Within HSE06 on r2SCAN+rVV10 geometries, polar orthorhombic (Pca21) Hf$_{0.5}$Zr$_{0.5}$O$_{2}$ with Mg on 6.25% of the cation sites and compensating vacancies on 3.12% of the O sites ((001) film, equibiaxial strain 0%, one SQS realization, cell contents Hf$_{15}$Zr$_{15}$Mg$_{2}$O$_{62}$) (remark: not checked against measurements) is found to have a calculated energy gap (counting any defect levels) of 5.38 eV.
Within HSE06 on r2SCAN+rVV10 geometries, the α-PbO$_{2}$ phase of TiO$_{2}$ with 2 In substituting for Ti and 2 Cl for O per 8-formula-unit cell (most stable configuration found, cell and ions fully relaxed, P-1 symmetry) (remark: not checked against measurements; the α-PbO2-type cell is partly reconstructed; the α-PbO2-type cell's phonons weren't tested) is found to have a calculated energy gap of 4.14 eV.